[transition-state theory on r²SCAN+rVV10] Al monomer at an A step (square microfacet) on Re(0001) (remark: this method missed its lab check on barriers): rate per path of descending the step by a hop (25 °C) = 1.8e+06 s⁻¹, rate per path of descending the step by a hop (100 °C) = 3.4e+07 s⁻¹, rate per path of descending the step by a hop (250 °C) = 9.3e+08 s⁻¹, rate per path of descending the step by a hop (400 °C) = 5.9e+09 s⁻¹